First-principles data

Calculations on AuInGeSe₂S₂ (C2, #5) ((1,1) superlattice) with DFT-r2SCAN yield a hole mass (harmonic mean over directions) of 0.260 m_e.
With DFT-HSE06, we obtain for ordered Sr₀.₅Ca₀.₅O (R3̄m, #166) ((1,1) superlattice) a hole mass (harmonic mean over directions) of 0.844 m_e.
With DFT-PBEsol, we obtain for AgAuGa₂S₄ (I4̄, #82) ((1,1) superlattice) a hole mass (harmonic mean over directions) of 0.166 m_e.
With DFT-PBEsol, we obtain for lime (calcia) a hole mass (harmonic mean over directions) of 0.816 m_e, a shear modulus (Hill average) of 80.17 GPa, a Young's modulus (Hill average) of 195.4 GPa, an elastic constant C11 of 230.0 GPa, an elastic constant C12 of 58.81 GPa and an elastic constant C44 of 76.74 GPa. As measured, CaO (Fm-3m) has a shear modulus of 74 GPa (single crystal, 273 K), a Young's modulus of 200 GPa (ceramic), a C11 of 226.2 GPa (B1, single crystal, 295 K), a C12 of 60 GPa (lime, single crystal, 298 K) and a C44 of 80.6 GPa (cubic).